[PBEsol] Co2C (space group Pnnm), (100) surface, 6.5 Å film: total magnetic moment per atom = 0.31 Bohr magnetons per atom
[PBE+D3(BJ)] YMoSe3 (space group P3m1), sheet, 1 layer: total magnetic moment per atom = 0.24 Bohr magnetons per atom
[r²SCAN] rhombohedral bismuth iron oxide (remark: not the ground state): total magnetic moment per atom = 1.00 Bohr magnetons per atom [observed: BiFeO3 (perovskite): saturation moment per atom = 0.01 μB (in a saturating field, 5 K, weak ferromagnetism of canted antiferromagnet, epitaxial film, SQUID magnetometry)]
[LDA] cubic Co3 Fe1 (space group Pm-3m, #221): total magnetic moment per atom = 1.83 Bohr magnetons per atom